Within r2SCAN, CuGeON (Pmc2₁) is found to have a magnetic moment of 0.00 μB per atom.
Within r2SCAN, rock-salt KH is found to have a magnetic moment of 0.00 μB per atom.
Within r2SCAN, Nb₂YO₅N (Pnma) is found to have a magnetic moment of 0.00 μB per atom.
Within r2SCAN+rVV10, half-Heusler MgCuSb (F-43m) is found to have a magnetic moment of 0.00 μB per atom.